At the transition-state theory on optB88-vdW//r2SCAN+rVV10 level, the reaction HfCl4 → HfCl3* + Cl* at a full inhibitor layer of 1,3-dimethylimidazol-2-ylidene (bound by IMe → C5H7N2* + ½ H2; 3.8 per nm²) on clean ruthenium (0001) surface (1.57 nm² cell, gas at 10 Pa) (remark: not checked against measurements; an unconfirmed saddle; the product can fall back, so it assumes a further step that takes 1 s; with estimated vibrations) shows a common logarithm of the net per-site reaction rate in s⁻¹ at 150 °C, competition from other reactions ignored of -23.7, a common logarithm of the net per-site reaction rate in s⁻¹ at 250 °C, competition from other reactions ignored of -21.7 and a common logarithm of the net per-site reaction rate in s⁻¹ at 350 °C, competition from other reactions ignored of -20.3.